Computed values

InGa$_{2}$P$_{3}$ in I$\bar{4}$m2, (110) plane strained biaxially by +0.75%
functional: GFN1-xTB (tight binding)
strain-induced change in total energy: 0.862 meV atom⁻¹
avg. in-plane stress (+ = tension): 0.771 GPa

C54 TiSi$_{2}$ in Fddd, (001) plane strained biaxially by +3%
functional: PET-OMat-S (machine-learned potential)
strain-induced change in total energy: 20.67 meV atom⁻¹
avg. in-plane stress (+ = tension): 7.394 GPa

Ge$_{4}$Si in Imma, +3% biaxial strain in (001), no Poisson relaxation
functional: Tersoff (force field)
strain-induced change in total energy: 21.95 meV atom⁻¹
avg. in-plane stress (+ = tension): 4.978 GPa

phenacite-type Ge$_{3}$N$_{4}$, +1.5% biaxial strain in (0001), no Poisson relaxation
functional: PET-OMAD-S (machine-learned potential)
strain-induced change in total energy: 7.495 meV atom⁻¹
avg. in-plane stress (+ = tension): 6.264 GPa

InGaP2 in Pmn21, -0.75% biaxial strain in the (001) plane
functional: MACE-MPA-0 (machine-learned potential)
strain-induced change in total energy: 0.849 meV atom⁻¹
avg. in-plane stress (+ = tension): -0.764 GPa

ScBSe$_{3}$ in I$\bar{4}$m2, (001) plane strained biaxially by -1.5%
functional: PET-MAD-S 1.6 (machine-learned potential)
strain-induced change in total energy: 6.314 meV atom⁻¹
avg. in-plane stress (+ = tension): -3.349 GPa

Te in Pm$\bar{3}$m, (110) plane strained biaxially by +1.5%
functional: MACE-MPA-0 (machine-learned potential)
strain-induced change in total energy: 2.050 meV atom⁻¹
avg. in-plane stress (+ = tension): 0.676 GPa

MgZnF$_{4}$ in P$\bar{4}$2$_{1}$m, +2% biaxial strain in (001), no Poisson relaxation
functional: GGA-PBE
strain-induced change in total energy: 4.696 meV atom⁻¹
avg. in-plane stress (+ = tension): 3.542 GPa